Q: What does v2-sregTM give for a Sn atom occupying a Pt lattice site in 1T-PtSe2 (space group P-3m1) (substituted fraction x = 1/9)?
A: The density of states within about 0.4 eV of the Fermi level is 0.127 states/eV per atom.

Task: estimate the r²SCAN result for tetragonal LaPtPdAl2 (100) (space group P4/nmm) (d_slab = 6.5 Å).
Answer: surface energy 1.31 J/m2

Q: What does LDA give for tetragonal TiCoNiAl5 (space group I4mm) (remark: doubtful: it includes the strain energy of another functional's geometry)?
A: The energy of mixing from TiNi2Al5 and TiCo2Al5 in the I4/mmm structure is -0.876 meV/atom.

Q: What does r²SCAN give for monoclinic IrSbAs (001) (space group P2_1/c) (d_slab = 8.8 Å)?
A: The work function is 4.78 eV.

Q: What does PBEsol give for rhombohedral MgPb3S2Se2 (10-10) (space group R-3m) (d_slab = 4.7 Å)?
A: The ionization energy is 4.85 eV.

Task: estimate the SevenNet-l3i5 (machine-learned potential) result for tetragonal MgLa2Y (100) (space group I-4m2) (d_slab = 4.9 Å).
Answer: surface energy 0.39 J/m2

Task: estimate the PBEsol result for tetragonal Ti3CoPd2 (space group P4/mmm).
Answer: energy of formation -0.50 eV/atom

Task: estimate the r2SCAN+rVV10 result for a W atom occupying a Mn lattice site in orthorhombic MnAl6 (space group Cmcm) (substituted fraction x = 1/4).
Answer: density of states within about 0.4 eV of the Fermi level 0.353 states/eV per atom

Task: estimate the vdW-DF3-opt1 result for cubic AuCuSi (space group F-43m) (remark: without LO-TO splitting).
Answer: top optical phonon 284 cm-1

Task: estimate the r²SCAN result for a neutral native Zr interstitial in monoclinic ScZr4 (space group C2/m) (in the scandium-rich limit, using a cell of 30 atoms).
Answer: defect formation energy 2.44 eV

Q: What does rMS-RPBEl give for tetragonal Ge2C (110) (space group I4_1/amd) (d_slab = 14.7 Å) (remark: doubtful: it includes the strain energy of another functional's geometry)?
A: The surface energy is 1.06 J/m2.

Q: What does rev-vdW-DF2 give for orthorhombic Mg5Rh6Sn (space group Cmmm) (remark: doubtful: it includes the strain energy of another functional's geometry)?
A: The energy of formation is -0.40 eV/atom.